1. CdBr2 (cadmium dibromide), 2D sheet, ΔL/L_0 = +2% along the in-plane direction orthogonal to a shortest lattice vector, other dimensions clamped: PBEsol lowest optical phonon at the zone centre (negative if imaginary) 74.42 cm⁻¹
2. Mn2Zn5Ga [Pbam]: r²SCAN net magnetic moment 0.8 μB per atom
3. CuPtNi2Al2 [Amm2], +1.6% strain along the [001] axis, no transverse cell relaxation: r²SCAN theoretical band gap 0.0 eV
4. Y2Si2O7 (YPS) [P21/m], biaxially strained by +2% in the (001) plane, cell otherwise fixed: r²SCAN (remark: doubtful) hole mass (harmonic mean over directions) 5.297 m_e
5. Cd4Hg3S2Se5 [R3m]: PBEsol formation energy -0.3 eV per atom
6. ordered Mg0.5Cd0.5BeTe2 [P3m1]: r2SCANh theoretical smallest direct gap 2.571 eV
7. Cs3NaTe4 [Immm], +1.6% uniaxial strain along [001], other dimensions held: PBEsol (remark: doubtful: the gap is so narrow that the bands may be crossed or inverted) theoretical smallest direct gap 0.669 eV
8. Mg3CdZn2Te6 [Cm]: r²SCAN volume 32 Å³ per atom
9. CuGaTeS [Cc], ε_biax = +2% in the (001) plane: TASK theoretical band gap 1.3 eV
10. MgCd2WN4 [I-42m]: r²SCAN density 6.984 g/cm³, mean distance to the nearest neighbour 2.002 Å, lattice constant a 4.835 Å, lattice constant c 9.946 Å, mean distance from the Cd site to its 4 nearest neighbours 2.249 Å
11. VNO2F6 [Cmmm], 2 GPa: HSE06+D3 lattice constant a 6.591 Å, lattice constant b 6.673 Å, lattice constant c 5.391 Å, density 2.954 g/cm³, mean distance to the nearest neighbour 1.575 Å, shortest distance from N to its first shell of neighbours 1.120 Å
12. CsScS2 [R-3m]: LDA mean electron effective mass 0.51 electron masses
13. MgMnCoPt [F-43m]: BEEF-vdW density of states within about 0.4 eV of the Fermi level 0.723 states/eV per atom, spin polarisation near the Fermi level 11.20 %, largest spin moment on one atom 3.192 μB
14. NbZr2SiC4 [P3m1]: r²SCAN formation energy -0.2 eV per atom
15. Zr6PdSe2 [P-62m]: r2SCAN+SOC volume 20 Å³ per atom
16. Cd3PbS3Se [P4/mmm]: WC reflectance at 589 nm 40.65 %, refractive index at 589 nm 4.154, extinction coefficient at 589 nm 1.196, refractive index at 193 nm 1.265, extinction coefficient at 193 nm 1.681
17. HfV2N [P4/nmm]: PBEsol+DMFT largest lasting moment of a d shell in the paramagnet 0.404 μB, largest instantaneous moment of a d shell 1.915 μB, mass enhancement of the quasiparticles 1.337
18. Cs2ScI5 [P4/mmm], +0.75% uniaxial deformation along [001]: MS-PBEl volume 57 Å³ per atom
19. C5H4N2O2 [P21/m]: HSE06+BSE binding energy of the lowest direct exciton 2.617 eV, energy of the lowest bright exciton 3.508 eV
20. ordered Sr0.5Ca0.5SO4 [R-3], +1.6% strain along the [0001] axis, no transverse cell relaxation: PBEsol hole mass (harmonic mean over directions) 2.672 m_e, energy relative to the unstrained cell 0.304 meV/atom, uniaxial stress, positive in tension 1.045 GPa
21. SnZrSe2Te2 [C2/m]: HSE06+D3(BJ) volume 27 Å³ per atom
22. CaBiSeS [R3m]: r²SCAN density 5.658 g/cm³, mean distance to the nearest neighbour 2.964 Å, lattice constant a 4.431 Å, lattice constant c 18.64 Å, mean distance from the Bi site to its 6 nearest neighbours 2.985 Å
23. Al2In2NPAs2 [C2]: PBEsol volume 21 Å³ per atom
24. AlPd6Te [P4/mmm]: PBEsol bulk modulus 175 GPa